Calculated properties

oxygen interstitial in low-density a-InGaZnO₄ with a density of 5.53 g cm⁻³ (site with a peroxo group for q = 0, binding Ga (1.99 Å) and two Zn (2.10, 2.43 Å) through one O, and two Zn (1.98, 2.01 Å) through the other) was studied in HSE06 (remark: a learned potential made the glass; not checked against measurements, and a related check on crystals missed; the RPA puts such levels lower in energy; one site in one model), where its transition level below conduction band (0/-2) equals 1.00 eV.